Calculated properties

formula	theory	remark	electron barrier height [eV]	hole barrier height [eV]
film of hexagonal YSi2(11-20) on rhombohedral InSe(0001)	r2SCAN+rVV10 with HSE06 band edges	this method failed a lab check: a barrier's change between two metals on one substrate	-0.434	1.56